Computed values

GGA-PBEsol predicts that the band of the O-H stretch of weakly hydrogen-bonded OH bonded to Si (the lower in wavenumber of 2 such; 4 modes per cell) on (101)-oriented alpha-cristobalite SiO2 with 4.9 Q3 Si-OH surface sites per nm² (lateral cell size 1.6 nm²) (remark: such values missed their lab check in r2SCAN+rVV10) has an intensity-weighted mean harmonic frequency of 3490 cm⁻¹.
ωB97M-V//r²SCAN+rVV10 gives CF2 on the monoclinic ZrO2(-111) facet, hydroxylated with 2.3 terminal and 2.3 bridging OH per nm² and carrying 2.3 H2O per nm² (not dissociated, surface concentration 0.75E14 cm-2) (remark: not checked against measurements; at best metastable, as a reacted form is lower in r2SCAN+rVV10; a bond of the surface opens) an adsorption energy (negative if bound) of -1.56 eV.
r²SCAN+rVV10 gives the band of the antisymmetric N-H stretch of weakly hydrogen-bonded NH2 bonded to two Hf (2 modes per cell) at the reacting site after the step N-H* + HfCl4 → N-HfCl3* + HCl on aminated monoclinic-phase HfO2(001) surface with 3.8 nm⁻² bridging NH2 plus 3.8 nm⁻² bridging OH (lateral cell size 1.1 nm²) (remark: not checked against measurements; the product may have lower forms) a per-cell infrared absorption intensity for light polarized normal to the surface of 0.2 km/mol.
LAK on r²SCAN geometries gives an O atom (of a hydroxyl; neighbours Ga at 1.83 Å (which has 4 O), In at 2.16 Å (6 O), In at 2.26 Å (7 O); H at 1.110 Å; 1.11 Å from the defect) at interstitial H (charge +1; as a hydroxyl; nearest metals Ga at 2.4 Å, Ga at 2.5 Å, In at 2.6 Å, In at 2.6 Å and In at 2.7 Å) in amorphous indium gallium oxide with an atomic In:Ga ratio of 1:1 (remark: such values missed their lab check; a learned potential made the glass) a C_Q (e²qQ/h) of ¹⁷O of -1.92 MHz and a quadrupole asymmetry parameter η of 0.68.
LAK on r²SCAN geometries predicts that an O atom (bonded to 3 Ga; 1.85 Å from the defect) at an O vacancy (charge +2; the missing O was bonded to 3 Ga; nearest metals Ga at 1.8 Å, Ga at 1.9 Å, Ga at 2.6 Å, Ga at 3.2 Å and Ga at 3.3 Å) in amorphous Ga-Zn oxide (Ga:Zn = 5:1) (remark: such values missed their lab check; a learned potential made the glass; includes a lasting rearrangement of the glass) has a C_Q (e²qQ/h) of ¹⁷O of 5.10 MHz.
RPBE ΔSCF on r²SCAN+rVV10 geometries predicts that a surface Ti atom (bonded to 5 N, and to Cl of the adsorbate; level with the adsorbate-free surface's top heavy atom; one of 3 alike) beside intact adsorbed MoOCl4 on bare TiN(100) (coverage 0.86 per nm²) (remark: its lab check passed, but had no case like this; partly dissociated, with a bond stretched by over 18%; may be in another magnetic state; its calibration, in a metal, may not carry over; may include a change of magnetic state) has a BE(Ti 2p3/2) relative to the Fermi edge with single-line experimental calibration of 454.63 eV.
r²SCAN on r²SCAN+rVV10 geometries predicts that 2H-MoS2:I (P63/mmc, 6.25% S-site substitution, [I] = 2.3×10²¹ cm⁻³) (bulk layered compound, periodic impurities in the neutral charge state, lattice vectors from r2SCAN+rVV10 before doping, SOC off) (remark: not checked against measurements; its carriers are neither clearly free nor bound) has a K electron valley energy relative to the conduction band bottom in the undoped host of 0.064 eV and a doping-induced change in the K conduction-valley energy relative to the CBM of 0.243 eV.
r²SCAN predicts that iridium monosilicide (space group No. 62) (MnP-type, b < a < c, uniaxial tension along [010], all other stress components relaxed) (remark: past the first instability in r2SCAN) has a min. phonon freq. (17.5% tensile strain, small-supercell q-points, excl. Γ acoustic modes, imaginary if < 0) of -0.78 THz, a min. phonon freq. (20% tensile strain, small-supercell q-points, excl. Γ acoustic modes, imaginary if < 0) of -1.37 THz, a min. phonon freq. (22.5% tensile strain, small-supercell q-points, excl. Γ acoustic modes, imaginary if < 0) of -1.76 THz and a min. phonon freq. (25% tensile strain, small-supercell q-points, excl. Γ acoustic modes, imaginary if < 0) of -2.02 THz.
r²SCAN+rVV10//rev-vdW-DF2 predicts that SiH4 adsorbed on Ru/Si-terminated CsCl-type RuSi(110) precovered with 2.1 tmm per nm² (0.97 nm² cell, tmm: trimethylenemethane) (remark: the same calculation in rev-vdW-DF2 missed its lab check on clean surfaces; it may split as it lands) has an adsorption energy E_ads (negative = bound) of -1.78 eV.
G0W0@ωB97X-D3(BJ)//ωB97X-D3(BJ) gives gaseous ZnMe(nPr) (name: methyl(propyl)zinc) (remark: not checked against measurements) a BE of occupied level 14 (levels counted from the highest, degeneracies grouped) of 21.7 eV and a BE of occupied level 15 (levels counted from the highest, degeneracies grouped) of 24.6 eV.
PBEsol on HSE06 geometries gives the vacancy–cadmium complex (V_P–Cd_Ga) in gallium(III) phosphide (charge +1, spin 1/2, about Cs symmetry, nucleus: P with 4 Ga at 2.36 to 2.37 Å, 5.8 Å from the atom with the most spin, mean of 2 alike) (remark: this charge is never the stable one) a Voronoi spin population of the atom of 0.006 electrons.
r²SCAN+rVV10//rev-vdW-DF2 predicts that CO adsorbed on silicon-terminated ZrSi2(021) (lattice axes c < a < b) (remark: the same calculation in rev-vdW-DF2 missed its lab check on binding energies) has a harmonic-oscillator adsorption free energy at 10 Pa, 200 °C of 0.01 eV, a harmonic-oscillator adsorption free energy at 10 Pa, 300 °C of 0.24 eV and a harmonic-oscillator adsorption free energy at 10 Pa, 400 °C of 0.46 eV.
r²SCAN + harmonic transition-state theory gives diffusion of interstitial sulfur in tantalum disilicide (space group No. 180) (in its stable configuration S displaces Si and occupies its site, along [001], where diffusion is fastest, S2 pressure of 1 bar, dilute limit assumed, compound formation neglected) (remark: not checked against measurements; one saddle of the network is mostly a move of host atoms, with an assumed prefactor; reaching this path from the most stable site may cost more) a common logarithm of the permeability coefficient in atoms per metre per second at 100 °C of -56.0, a common logarithm of the permeability coefficient in atoms per metre per second at 400 °C of -23.5 and a common logarithm of the permeability coefficient in atoms per metre per second at 800 °C of -8.4.
r²SCAN gives sodium substituting for gallium (Na_Ga) in gallium(III) nitride (charge +1, C3v symmetry, atom: the defect's Na, with 4 N as neighbours) (remark: the ground state's spin is unsure) a highest single-atom vibrational wavenumber with all other atoms frozen of 282 cm⁻¹, a ν̃_E (intermediate-stiffness axis, all other atoms fixed) of 278 cm⁻¹ and a lowest principal Einstein frequency of the atom with the rest of the lattice held fixed of 253 cm⁻¹.
LAK ΔSCF on r²SCAN geometries gives the metal atom (of those within 4 Å) whose 1s level changes most at an O vacancy (charge +2) in amorphous oxide with a metal composition of In:Ga:Zn = 3:2:1 (remark: not checked against measurements; a learned potential made the glass; without the cell's charged background, about 0.2 eV higher per unit of positive charge; most sites include a lasting rearrangement of the glass) a Zn 2p binding energy minus its mean value in the defect-free film (averaged over 9 Zn sites) of 0.54 eV, a minimum Zn 2p core-level shift (CLS) across 9 Zn sites, referenced to the mean Zn binding energy in the defect-free film of -0.01 eV, an Eb(Zn 2p, highest of 9 Zn sites) − Eb(Zn 2p, defect-free film mean) of 1.38 eV, a Zn 2p XPS binding-energy shift from the element's average in the defect-free film (mean over the 4 sites 3-fold coordinated by O) of 0.76 eV and a Zn 2p XPS binding-energy shift from the element's average in the defect-free film (mean over the 4 sites 4-fold coordinated by O) of 0.41 eV.
PBE0-D3(BJ)/SMD//B3LYP-D4 gives the aqueous reaction H2O + GeF(OH)2(GeH3) → GeH4 + GeF(OH)3 (undissociated molecules at 1 mol/L in pure water, no explicit solvent) (remark: checked against only a few measurements) a change in Gibbs energy on reaction at 25 °C of 8.3 kJ mol⁻¹.